Simulation summary

According to HSE06, orthorhombic RuSi2 (001) in Cmce (a half layer of Si termination above Ru, from the bulk band edges) has an ionisation energy of 4.50 eV.
At the HSE06 level, monoclinic MoO3 (010) in Pc (O termination above MoO, from the bulk band edges) shows an ionisation energy of 9.49 eV. Measurements on MoO3 (Pnma) find an ionisation energy of 9.5 eV.
At the HSE06 level, the (100) surface of (NH4)2PaF7 in P21/c (ending in half a plane of H2F2 over H, from the bulk band edges) shows an ionisation energy of 9.50 eV.
At the r2SCAN+rVV10 level, orthorhombic CsSeCN (100) in Pnma (Se termination above CsC, from the bulk band edges) shows an ionisation energy of 5.56 eV.
At the r2SCAN+U+rVV10 level, orthorhombic NH4CoPO4·H2O (100) in Pmn2_1 (O termination above 2 H, from the bulk band edges) shows an ionisation energy of 6.12 eV.
At the HSE06 level, orthorhombic Ag3TaTe2Se2 (100) in Cmm2 (Te termination above a half layer of Ag and AgTaSe2, from the bulk band edges) shows an ionisation energy of 5.97 eV.
At the r2SCAN+rVV10 level, monoclinic BaGeS3 (100) in P2_1/c (S termination above Ba, from the bulk band edges) shows an ionisation energy of 5.65 eV.
According to r2SCAN, cubic Ba2TmNbO6 (100) in Fm-3m (O termination above 2 Ba, from the bulk band edges) (remark: 4f levels left out) has an ionisation energy of 4.22 eV.
According to r2SCAN, tetragonal ordered Ba0.25Sr0.75TiO3 (101) in P4/mmm (a half layer of SrO termination above TiO2, SrO, TiO2 and BaO, from the bulk band edges) has an ionisation energy of 5.04 eV.
According to r2SCAN, triclinic Ba3Si2B6O16 (011) in P-1 (O termination above BO2, from the bulk band edges) has an ionisation energy of 6.90 eV.
At the HSE06 level, tetragonal MnSn4Te5 (100) in I4 (SnTe termination above MnTe, from the bulk band edges) shows an ionisation energy of 4.31 eV.
According to r2SCAN, triclinic Cu4NiSi2S7 (-111) in P1 (S termination above Cu and S, from the bulk band edges) has an ionisation energy of 5.76 eV.
At the r2SCAN level, trigonal Sr5Ta4O15 (10-10) in P-3c1 (O termination above Sr2TaO2, from the bulk band edges) shows an ionisation energy of 5.99 eV.
According to HSE06, orthorhombic Ag3AsS4 (110) in Pmn2_1 (Ag termination above S, from the bulk band edges) has an ionisation energy of 6.08 eV.
According to r2SCAN+U, a (011) slab of triclinic LaNiO2(O2) in P-1 (O termination above O, from the bulk band edges) has an ionisation energy of 6.46 eV.
At the HSE06 level, the (010) surface of GaAl4Sb5 in Imm2 (ending in AlSb over AlSb and GaSb, from the bulk band edges) shows an ionisation energy of 5.12 eV.
According to r2SCAN, orthorhombic CuMgVO4 (111) in Cmcm (a half layer of MgO2 termination above Cu, from the bulk band edges) has an ionisation energy of 5.54 eV.
At the HSE06 level, trigonal Mn2TiO6 (10-10) in P-31m (a half layer of MnO2 termination above a half layer of MnO2 and TiO2, from the bulk band edges) shows an ionisation energy of 8.21 eV.
According to HSE06, rhombohedral BaGa2O(BO3)2 (01-12) in R32 (O (out of OB) termination above B (out of OB) and O, from the bulk band edges) has an ionisation energy of 8.80 eV.
According to r2SCAN+rVV10, cubic La3Au3Bi4 (110) in I-43d (LaAu termination above Bi, from the bulk band edges) has an ionisation energy of 4.12 eV.
According to HSE06, orthorhombic AuAlTe2 (010) in Ibam (Te termination above AuAl, from the bulk band edges) has an ionisation energy of 5.35 eV.
According to r2SCAN, the (02-21) surface of Sr3CaRhO6 in R-3c (ending in O over SrCaO (out of SrCaO2) and O, from the bulk band edges) has an ionisation energy of 3.42 eV.
At the HSE06 level, tetragonal ordered CuGa0.5Al0.5Se2 (001) in I-42m (a half layer of Cu termination above 2 Se, from the bulk band edges) shows an ionisation energy of 5.19 eV.
At the r2SCAN level, orthorhombic BaZn(CN2)2 (001) in Pbca (N termination above C, from the bulk band edges) shows an ionisation energy of 6.21 eV.